Simulation summary

r²SCAN+rVV10 predicts that a C atom (in C6H19HfN4; bonded to 3 H and N; one of 2 alike) of the adsorbed product of the step O-Hf(NEtMe)3* + N2H4 → O-Hf(NEtMe)2(NHNH2)* + HNEtMe (earlier: Hf(NEtMe)4 binds at O-H and loses NEtMe as HNEtMe) on hydroxylated α-cristobalite SiO₂(101) (single silanols, 4.9 OH/nm²) (coverage 0.61 × 10¹⁴ cm⁻²) (remark: the product may have lower forms) has a shortest bond length C-H of 1.09 Å, a longest bond length C-H of 1.10 Å, a bond length C-N of 1.45 Å and a height above the adsorbate-free surface's top heavy atom of 4.0 Å.